DFT results

## trigonal Mg<sub>6</sub>S<sub>3</sub>Te<sub>2</sub>Se in P31m, (10-10) surface plane, 19.2 Å thick film
DFT (PBE) results
CBM depth below vacuum: 3.5 eV

## Sn3C2Ge in P3m1, (11-20) surface, 7.5 Å film
DFT (PBEsol) results
CBM depth below vacuum: 4.2 eV

## orthorhombic AlNbO<sub>4</sub> in Pnc2, (010) surface plane, 6.9 Å thick film
DFT (LDA) results
CBM depth below vacuum: 5.0 eV

## ZB GaAs, (110) surface plane, 16.3 Å thick film
DFT (PBE) results
CBM depth below vacuum: 4.2 eV
experiment: electron affinity = 4.07 eV (single crystal, (110) face, photoelectric threshold minus gap)